Within r2SCAN with semicore states, an O atom (bonded to 3 Ga at 1.85 to 1.97 Å) in amorphous indium gallium zinc oxide with an atomic ratio of In:Ga:Zn = 1:4:1 (pristine, quenched model 7) (remark: such values missed their lab check; a learned potential made the glass) is found to have a ¹⁷O NMR quadrupolar coupling parameter C_Q of 6.29 MHz.
An O atom (bonded to 3 Ga; to 2 Ga and 1 Zn without the defect; 2.55 Å from the defect) at interstitial H (charge -1; as H on metal; nearest metals Ga at 1.6 Å, Ga at 2.1 Å, Ga at 2.5 Å, Ga at 3.0 Å and Ga at 3.7 Å) in amorphous GaZnO_x (Ga/Zn = 5/1) was studied in LAK on r2SCAN geometries (remark: such values missed their lab check; a learned potential made the glass; usually not the lowest form at this charge; includes a lasting rearrangement of the glass), where its ¹⁷O NMR quadrupolar coupling parameter C_Q equals 3.29 MHz.